| Formula | Symmetry | Theory | Remark | ΔH_mix relative to Lu2GaAlO6 (R3) and Lu2ScAlO6 (R3) [meV atom⁻¹] |
|---|---|---|---|---|
| Al2GaScLu4O12 | R3 | LAK | doubtful: it includes the strain energy of another functional's geometry | 2.725 |